amorphous InGaZnO4 of low density (5.53 g/cm³), O atom (bonded to 1 In and 3 Zn; 2.77 Å from the defect) at an O vacancy (charge 0; the missing O was bonded to 2 Ga and 3 Zn; nearest metals Zn at 1.7 Å, Ga at 1.7 Å, Ga at 2.3 Å, Zn at 2.4 Å and Zn at 2.5 Å) | LAK on r²SCAN geometries (remark: such values missed their lab check; a learned potential made the glass) | quadrupole coupling C_Q of ¹⁷O: 1.75 MHz